Calculated properties

| Formula | Case | Functional | Remark | Reaction energy for separately adsorbed reactants and products [eV] |
|---|---|---|---|---|
| breakup of an adsorbed N2 molecule into 2 surface-bound nitrogen atoms on the Si-terminated (011) face of PtSi (unit cell edges b < a < c) | - | rev-vdW-DF2 | not checked against measurements; the surface itself rearranges | 1.52 |
| the reaction Ir(cod)(Cp)* → Ir(cyclo[CCH2CH2CHCHCH2CH2CH])(Cp)* + H* on Ir(111) | cod: 1,5-cyclooctadiene | r2SCAN+rVV10//rev-vdW-DF2 | this method puts whole depositions too far uphill | -3.00 |